Simulation summary

| compound | space group | system | method | remark | result |
|---|---|---|---|---|---|
| HgMnTe | P4/nmm, no. 129 | - | r²SCAN+rVV10 | - | net magnetic moment μ 0.00 μB/atom |
| Li₄MnTe₃ | P3̄m1, no. 164 | - | r²SCAN+rVV10 | - | theoretical band-gap energy 1.83 eV |
| Al2MoO6 | P-31m | no spin | r2SCAN meta-GGA | - | mean atomic volume 9.3 A^3/atom |
| NiScSe | P1̄, no. 2 | - | r²SCAN+rVV10 | the magnetic order is undecided | net magnetic moment μ 0.09 μB/atom |